First-principles data

Within r²SCAN, LiGa(CN2)2 (#21) (remark: without LO-TO splitting) is found to have a highest-frequency Γ mode without LO–TO splitting of 2132 cm⁻¹.
Within r²SCAN, Ge2P (#216) is found to have a mass per unit volume of 4.45 g cm⁻³, an energy above the lowest-energy combination of other phases of 64 meV/atom, a cohesive energy of 3.67 eV per atom and a DOS at the Fermi level of 0.25 per eV per atom.
Within HSE06, CaI2·H2O (#44) is found to have a theoretical minimum direct band gap of 4.28 eV.
Within r²SCAN, NbNi2Rh (#59) is found to have a volume of 12.9 Å3/atom.
Within r2SCAN+rVV10, PdTeBr2 (#2) is found to have a mass per unit volume of 6.09 g cm⁻³, an energy above the lowest-energy combination of other phases of -5 meV/atom and a cohesive energy of 2.91 eV per atom.
sulvanite-type Cu3TaTe4 was studied in r²SCAN, where its r2SCAN-calculated ε_inf equals 8.86.
Within r2SCAN+rVV10, BiInSe2I (#160) is found to have a ΔEf of -0.54 eV per atom.
9R-BaGeO3 was studied in r²SCAN, where its volume equals 13.1 Å3/atom.
Ba2Ca2Bi2O (#139) was studied in r2SCAN+rVV10, where its volume equals 31.0 Å3/atom.
Sc2Cr4InGa (R-3m) was studied in r2SCAN+rVV10, where its highest magnetic moment on any atom equals 3.65 μ_B, its spontaneous magnetization equals 0.00 T and its energy of the lowest non-ferromagnetic order relative to the ferromagnetic state equals -685 meV per magnetic atom.
Li2PtH4 (#123) was studied in r2SCAN+rVV10, where its volume equals 9.1 Å3/atom.
Within PBEsol, BaAlSi (#194) is found to have an Allen–Dynes logarithmic average frequency of 14.1 meV, a London penetration depth λL in the clean limit of 71 nm, a clean-limit coherence length of 195 nm, a spread of SC gap Δ(k) over the FS of 40 % and a λep⟨(ħω)²⟩ of 183 meV².
Within r2SCAN+rVV10, Si2HI (P3m1) is found to have a conduction-band effective mass of 0.33 m₀.
BaCaPt (#62) was studied in LDA, where its volume equals 28.0 Å3/atom.
Within r²SCAN, SrPd9Sb2P3 (#189) is found to have a net magnetization of 0.00 μ_B/atom.
Mg3CuAl3Si2 (P-62m) was studied in r²SCAN, where its ΔEf equals -0.14 eV per atom.
Zr3Ni20P6 (#225) was studied in r²SCAN, where its transport spin polarization (negative if minority spins dominate) equals 0.0 %, its smallest unscreened plasma frequency for any polarisation direction equals 1.69 eV, its intraband plasma frequency maximised over crystal directions equals 1.69 eV, its ρ0λ equals 26.6 10⁻¹⁶ Ω m², its product of bulk resistivity and mean free path along the most favourable axis equals 26.6 10⁻¹⁶ Ω m² and its resistivity × electron MFP, worst axis equals 26.6 10⁻¹⁶ Ω m².
Within derived from perturbation theory for the dielectric response (r2SCAN), PbGeSe2 (#160) is found to have a maximum refractive index n over all polarization directions of 4.83 and a mean Born effective charge Z* of lead of 4.81 e.
K2TiNiH6 (P-3m1) was studied in r2SCAN+rVV10, where its net magnetization equals 0.00 μ_B/atom.
Within r²SCAN, MgS2 (#113) is found to have a ΔEf of -0.92 eV per atom.
PbI2 (#62) was studied in r²SCAN, where its high-frequency dielectric constant ε∞ equals 6.70. Experiment gives PbI2 (2H, P-3m1) an electronic permittivity of 6.1 (in the basal plane).
Within r2SCAN+rVV10, Rb3V5O14 (#157) is found to have a low-frequency dielectric constant of 17.2.
Within r²SCAN, VBO4 (#82) is found to have a mass per unit volume of 2.49 g cm⁻³, an energy above the lowest-energy combination of other phases of 15 meV/atom and a cohesive energy of 6.19 eV per atom.
Within HSE06, InTiNbO6 (#102) is found to have a theoretical bandgap energy of 3.73 eV.
Within r2SCAN+D4, Li3Au(OH)2 (#59) is found to have a ΔEf of -1.27 eV per atom.
GaNbOCl5 (#2) was studied in HSE06, where its theoretical bandgap energy equals 2.58 eV.
Within r²SCAN, Y2Rh2Cd (#127) is found to have a mass per unit volume of 7.88 g cm⁻³, an energy above the lowest-energy combination of other phases of 27 meV/atom, a cohesive energy of 4.75 eV per atom and a DOS at the Fermi level of 0.61 per eV per atom.
Within r²SCAN, LuB12 (Fm-3m) (wavelength: 633, thickness: 10) is found to have a b* value of -6, a C* value in CIELAB colour space of 6, a solar absorption efficiency of a flat surface of 51 %, a daylight transmission through a film of thickness 10 nm of 47 % and a width of the hyperbolic energy window of 0.00 eV.
Within r2SCAN+rVV10, Sr3Sc2O5I2 (#63) (remark: or more) is found to have a m*e along the heaviest axis of 50 m₀ and a mh* along the heaviest direction of 50 m₀.
Ti2OsC (#107) was studied in r²SCAN, where its mass per unit volume equals 9.56 g cm⁻³, its energy above the lowest-energy combination of other phases equals 130 meV/atom, its cohesive energy equals 7.04 eV per atom and its DOS at the Fermi level equals 0.11 per eV per atom.
K4HfTe3Cl2 (#11) was studied in r2SCAN, of the electrons alone, at long wavelengths, where its optical birefringence equals 0.612 and its RI equals 2.166.
Within r2SCAN+rVV10, LuAl (#57) is found to have a theoretical bandgap energy of 0.00 eV.